Calculations on the reaction Rh(CH2CHCH)* → Rh* + CH2CHCH* on Rh(211) with rev-vdW-DF2 (remark: the saddle has no imaginary mode on a rigid slab) yield a dTS(Rh-C), breaking bond of 2.85 Å, a net adsorbate charge at the transition state from Bader analysis of -0.29 e and an E_ZPE(TS) − E_ZPE(IS) of -0.03 eV.